First-principles data

titanium trialuminide (TiAl₃) [I4/mmm, #139], vacancy-assisted Cd migration, at an Al lattice site with a paired Al vacancy, rich limits bounded by the pure elements or by spontaneously forming vacancies, no competing compounds included; RPBE on r2SCAN geometries (remark: the same calculation in r2SCAN missed its lab check; an upper bound; diffusion in real samples may be far faster); activation energy of diffusion with equilibrium vacancies (Ti-rich): 2.45 eV; activation energy of diffusion with equilibrium vacancies (Al-rich): 2.97 eV
platinum dialuminide (PtAl₂) [Fm3̄m, #225], vacancy-assisted Re migration, at an Al lattice site with a paired Al vacancy, rich limits bounded by the pure elements or by spontaneously forming vacancies, no competing compounds included; RPBE on r2SCAN geometries (remark: the same calculation in r2SCAN missed its lab check; a structure wasn't relaxed in its final electronic state; diffusion in real samples may be far faster); activation energy of diffusion with equilibrium vacancies (Pt-rich): 2.42 eV; activation energy of diffusion with equilibrium vacancies (Al-rich): 3.73 eV
titanium disilicide (TiSi₂) [Fddd, #70], vacancy-assisted Y migration, substitutional on the Ti site, paired with a Ti vacancy, a < b < c setting, chemical potentials limited by the elemental phases or spontaneous vacancy formation, competing compounds neglected; r2SCAN (remark: this method missed its lab check; an upper bound; diffusion in real samples may be far faster); activation energy of diffusion with equilibrium vacancies (Ti-rich): 7.51 eV; activation energy of diffusion with equilibrium vacancies (Si-rich): 5.92 eV
OsAl [Pm-3m], W migration by the vacancy mechanism, on Al's site, paired with a vacancy of Al, rich limits set by the pure elements or spontaneous vacancies, ignoring other compounds; r2SCAN (remark: this method missed its lab check; diffusion in real samples may be far faster); activation energy of diffusion with equilibrium vacancies (Os-rich): 7.94 eV; activation energy of diffusion with equilibrium vacancies (Al-rich): 8.82 eV
Mo3Al [Pm-3n], Li migration by the vacancy mechanism, on Mo's site, paired with a vacancy of Mo, rich limits set by the pure elements or spontaneous vacancies, ignoring other compounds; optB86b-vdW on r2SCAN geometries (remark: the same calculation in r2SCAN missed its lab check; an upper bound; diffusion in real samples may be far faster); activation energy of diffusion with equilibrium vacancies (Mo-rich): 5.74 eV; activation energy of diffusion with equilibrium vacancies (Al-rich): 5.44 eV
Ni₂Al₃ [P3̄m1, #164], vacancy-assisted W migration, at an Al lattice site with a paired Al vacancy, rich limits bounded by the pure elements or by spontaneously forming vacancies, no competing compounds included; PBEsol on r2SCAN geometries (remark: the same calculation in r2SCAN missed its lab check; diffusion in real samples may be far faster); activation energy of diffusion with equilibrium vacancies (Ni-rich): 2.97 eV; activation energy of diffusion with equilibrium vacancies (Al-rich): 4.01 eV
titanium diboride (TiB₂) [P6/mmm, #191], vacancy-assisted vanadium migration, at a Ti lattice site with a paired Ti vacancy, rich limits bounded by the pure elements or by spontaneously forming vacancies, no competing compounds included; optB86b-vdW on r2SCAN geometries (remark: the same calculation in r2SCAN missed its lab check; may not be converged with the cell's size; diffusion in real samples may be far faster); activation energy of diffusion with equilibrium vacancies (Ti-rich): 11.12 eV; activation energy of diffusion with equilibrium vacancies (B-rich): 7.83 eV
iridium monosilicide (IrSi) [Pnma, #62], vacancy-assisted Sn migration, at a Si lattice site with a paired Si vacancy, cell axes ordered b < a < c, rich limits bounded by the pure elements or by spontaneously forming vacancies, no competing compounds included; optB86b-vdW on r2SCAN geometries (remark: the same calculation in r2SCAN missed its lab check; an upper bound; diffusion in real samples may be far faster); activation energy of diffusion with equilibrium vacancies (Ir-rich): 3.22 eV; activation energy of diffusion with equilibrium vacancies (Si-rich): 4.52 eV
niobium disilicide (NbSi₂) [P6₂22, #180], vacancy-assisted Ca migration, at a Si lattice site with a paired Si vacancy, rich limits bounded by the pure elements or by spontaneously forming vacancies, no competing compounds included; RPBE on r2SCAN geometries (remark: the same calculation in r2SCAN missed its lab check; diffusion in real samples may be far faster); activation energy of diffusion with equilibrium vacancies (Nb-rich): 1.94 eV; activation energy of diffusion with equilibrium vacancies (Si-rich): 2.73 eV
hafnium(IV) carbide (HfC) [Fm3̄m, #225], vacancy-assisted Al migration, at a Hf lattice site with a paired Hf vacancy, rich limits bounded by the pure elements or by spontaneously forming vacancies, no competing compounds included; optB86b-vdW on r2SCAN geometries (remark: the same calculation in r2SCAN missed its lab check; a lower path may be missing; diffusion in real samples may be far faster); activation energy of diffusion with equilibrium vacancies (Hf-rich): 12.01 eV; activation energy of diffusion with equilibrium vacancies (C-rich): 10.59 eV
molybdenum hemicarbide (Mo₂C) [Pbcn, #60], vacancy-assisted Os migration, on the Mo site, paired with a V_Mo, axes a < c < b, rich limits from the pure elements or spontaneous vacancy formation, competing phases ignored; r2SCAN (remark: this method missed its lab check; diffusion in real samples may be far faster); activation energy of diffusion with equilibrium vacancies (Mo-rich): 4.97 eV; activation energy of diffusion with equilibrium vacancies (C-rich): 4.72 eV
rhodium aluminide (RhAl) [Pm3̄m, #221], vacancy-assisted K migration, at a Rh lattice site with a paired Rh vacancy, rich limits bounded by the pure elements or by spontaneously forming vacancies, no competing compounds included; optB86b-vdW on r2SCAN geometries (remark: the same calculation in r2SCAN missed its lab check; may not be converged with the cell's size; an upper bound; diffusion in real samples may be far faster); activation energy of diffusion with equilibrium vacancies (Rh-rich): 4.64 eV; activation energy of diffusion with equilibrium vacancies (Al-rich): 2.91 eV
NbAl3 [I4/mmm], K migration by the vacancy mechanism, on Al's site, paired with a vacancy of Al, rich limits set by the pure elements or spontaneous vacancies, ignoring other compounds; r2SCAN (remark: this method missed its lab check; an upper bound; diffusion in real samples may be far faster); activation energy of diffusion with equilibrium vacancies (Nb-rich): 3.22 eV; activation energy of diffusion with equilibrium vacancies (Al-rich): 3.86 eV
wolfram (W) [Im3̄m, #229], vacancy-assisted Y migration, on the W sublattice, in a pair with one W vacancy; optB86b-vdW on r2SCAN geometries (remark: the same calculation in r2SCAN missed its lab check on differences between solutes); activation energy of diffusion with equilibrium vacancies: 4.70 eV; activation energy of diffusion at a fixed vacancy concentration: 1.43 eV
ruthenium monosilicide (RuSi) [Pm3̄m, #221], vacancy-assisted La migration, at a Ru lattice site with a paired Ru vacancy, rich limits bounded by the pure elements or by spontaneously forming vacancies, no competing compounds included; PBEsol on r2SCAN geometries (remark: the same calculation in r2SCAN missed its lab check; an upper bound; diffusion in real samples may be far faster); activation energy of diffusion with equilibrium vacancies (Ru-rich): 3.93 eV; activation energy of diffusion with equilibrium vacancies (Si-rich): 3.01 eV
iridium (Ir) [Fm3̄m, #225], vacancy-assisted Y migration, on the Ir sublattice, in a pair with one Ir vacancy; optB86b-vdW on r2SCAN geometries (remark: the same calculation in r2SCAN missed its lab check on differences between solutes); activation energy of diffusion with equilibrium vacancies: 3.78 eV; activation energy of diffusion at a fixed vacancy concentration: 2.03 eV
zirconium(IV) carbide (ZrC) [Fm3̄m, #225], vacancy-assisted Rh migration, at a Zr lattice site with a paired Zr vacancy, rich limits bounded by the pure elements or by spontaneously forming vacancies, no competing compounds included; optB86b-vdW on r2SCAN geometries (remark: the same calculation in r2SCAN missed its lab check; a lower path may be missing; diffusion in real samples may be far faster); activation energy of diffusion with equilibrium vacancies (Zr-rich): 11.04 eV; activation energy of diffusion with equilibrium vacancies (C-rich): 9.85 eV
trinickel silicide (Ni₃Si) [Pm3̄m, #221], vacancy-assisted In migration, solute In substituted for Ni plus an Ni vacancy as the starting pair, whose minimum-energy configuration has In on the Si site, rich conditions bounded by the pure elements or by vacancies forming spontaneously, ignoring competing phases; optB86b-vdW on r2SCAN geometries (remark: the same calculation in r2SCAN missed its lab check; an upper bound; diffusion in real samples may be far faster); activation energy of diffusion with equilibrium vacancies (Ni-rich): 2.21 eV; activation energy of diffusion with equilibrium vacancies (Si-rich): 1.60 eV
Ti₂AlC [P6₃/mmc, #194], vacancy-assisted W migration, W substituting for Al together with an Al vacancy as the initial state, whose lowest-energy solute-vacancy complex places W on an Ti site; optB86b-vdW on r2SCAN geometries (remark: the same calculation in r2SCAN missed its lab check; diffusion in real samples may be far faster); activation energy of diffusion with equilibrium vacancies (against bulk Al): 3.71 eV
gold (Au) [Fm3̄m, #225], vacancy-assisted Hf migration, on the Au sublattice, in a pair with one Au vacancy; PBEsol on r2SCAN geometries (remark: the same calculation in r2SCAN missed its lab check on differences between solutes); activation energy of diffusion with equilibrium vacancies: 2.13 eV; activation energy of diffusion at a fixed vacancy concentration: 1.47 eV
TiN [Fm-3m], Sn migration by the vacancy mechanism, on N's site, paired with a vacancy of N, rich limits set by the pure elements or spontaneous vacancies, ignoring other compounds; optB86b-vdW on r2SCAN geometries (remark: the same calculation in r2SCAN missed its lab check; diffusion in real samples may be far faster); activation energy of diffusion with equilibrium vacancies (Ti-rich): 2.83 eV; activation energy of diffusion with equilibrium vacancies (N-rich): 5.34 eV
gold dialuminide (AuAl₂) [Fm3̄m, #225], vacancy-assisted Ca migration, at an Al lattice site with a paired Al vacancy, rich limits bounded by the pure elements or by spontaneously forming vacancies, no competing compounds included; PBEsol on r2SCAN geometries (remark: the same calculation in r2SCAN missed its lab check; may not be converged with the cell's size; diffusion in real samples may be far faster); activation energy of diffusion with equilibrium vacancies (Au-rich): 1.70 eV; activation energy of diffusion with equilibrium vacancies (Al-rich): 2.38 eV
vanadium(III) nitride (VN) [P6̄m2, #187], vacancy-assisted Rh migration, at a N lattice site with a paired N vacancy, rich limits bounded by the pure elements or by spontaneously forming vacancies, no competing compounds included; optB86b-vdW on r2SCAN geometries (remark: the same calculation in r2SCAN missed its lab check; may not be converged with the cell's size; an upper bound; diffusion in real samples may be far faster); activation energy of diffusion with equilibrium vacancies (V-rich): 3.54 eV; activation energy of diffusion with equilibrium vacancies (N-rich): 6.27 eV
V2AlC [P63/mmc], Fe migration by the vacancy mechanism, on Al's site, paired with a vacancy of Al; r2SCAN (remark: this method missed its lab check; diffusion in real samples may be far faster); activation energy of diffusion with equilibrium vacancies (against bulk Al): 4.03 eV
nickel disilicide (NiSi₂) [Fm3̄m, #225], vacancy-assisted Li migration, at a Si lattice site with a paired Si vacancy, rich limits bounded by the pure elements or by spontaneously forming vacancies, no competing compounds included; PBEsol on r2SCAN geometries (remark: the same calculation in r2SCAN missed its lab check; may not be converged with the cell's size; an upper bound; diffusion in real samples may be far faster); activation energy of diffusion with equilibrium vacancies (Ni-rich): 1.61 eV; activation energy of diffusion with equilibrium vacancies (Si-rich): 2.29 eV